First-principles data

We ran PET-OMAD-S (machine-learned potential) on ordered SrBr1.75Cl0.25 (space group P-43m, cubic) and found that its volume is 31.9 Å³ per atom.
We ran DFT-r2SCAN on RbHgAuS2 (space group Cmme, orthorhombic) and found that its volume is 28.0 Å³ per atom.
We ran DFT-r2SCAN on CaHfN2 (space group R-3m, rhombohedral) and found that its volume is 15.9 Å³ per atom.
We ran revTPSS on Zr4AsN2S (space group P-6m2, hexagonal) and found that its volume is 15.3 Å³ per atom.
When Pb2SnSTeSe (space group Imm2, orthorhombic) is calculated with DFT-r2SCAN, the volume is 29.9 Å³ per atom.
When In2PtAg (space group P4/mmm, tetragonal) is calculated with DFT-PBEsol, the volume is 18.4 Å³ per atom.
We ran DFT-r2SCAN on Ca4Pd4MgZn (space group C2/m) and found that its volume is 21.9 Å³ per atom.
When TiNbMo3 (space group R3m) is calculated with DFT-HSE06, the volume is 15.9 Å³ per atom.